DFT results

Compound & Symmetry & Method & Computed E_g (with SOC) [eV] \\
\hline
FeRhIr2 & I-4m2 & r2SCAN & 0.00 \\
monoclinic CeNiNpS4 & No. 11 & r2SCAN & 0.00 \\
trigonal HfTiInN & No. 164 & r2SCAN & 0.00 \\
cubic PtGaSb & No. 216 & HSE06 & 0.00 \\
NbVSb4 & Cm & r2SCAN & 0.00 \\
monoclinic Sc6SbAs2Te3 & No. 12 & r2SCAN & 0.00 \\
tetragonal CrFe2Ir & No. 119 & r2SCAN & 0.00 \\
hexagonal BaAgBi & No. 187 & HSE06 & 0.00 \\